PBE0-D3(BJ)//ωB97X-D3(BJ) gives the gas-phase ligand exchange Ti(N(CH3)2)2Cl2 + BH3 → TiH(N(CH3)2)2Cl + BH2Cl (remark: not checked against measurements) a reaction enthalpy at 298 K of 92.0 kJ/mol.

harmonic transition-state theory on rev-vdW-DF2 predicts that the reaction Al(dmap)Cl2* → Al(dmap)Cl* + Cl* on Al-terminated NiAl(100) (dmap: 1-dimethylamino-2-propoxide) (remark: this method missed its lab check on barriers) has a log10 of the forward rate constant in s⁻¹ (200 °C) of 11.8, a log10 of the forward rate constant in s⁻¹ (300 °C) of 11.9, a log10 of the forward rate constant in s⁻¹ (400 °C) of 12.0, a log10 of the backward rate constant in s⁻¹ (300 °C, per site at unit coverages) of 10.0 and a log10 of the reaction probability per collision from the gas (300 °C) of 0.0.

r2SCAN meta-GGA predicts that V_O near the nitrided SiO$_{2}$/polar-face 4H-SiC interface (2.3 Å into the amorphous SiO2 from interface 1, the Si face, (0001), of 4H-SiC against nitrided SiO2, total charge 0, reaction: among the atoms of Si-Si + HF, a step that breaks Si-Si and F-H and forms Si-H, Si-H and Si-F) (remark: one path at one site in one model; not checked against measurements) has an energy of the initial state relative to the neutral site alone and HF in the gas of 0.03 eV and an energy of the final state relative to the neutral site alone and HF in the gas of 0.18 eV.

HSE06-D3(BJ)//r²SCAN+rVV10 gives the etch step *TiCl + HCl(g) → *TiCl-Cl + H (on 1 O) (HCl splitting its H-Cl bond; once the site has reacted with 1 HCl) on clean (001) surface of anatase TiO$_{2}$ (1.28 nm² cell) (remark: not checked against measurements; the surface is metastable, as it has a lower form) an adsorption energy before reaction (negative if bound) of -0.42 eV.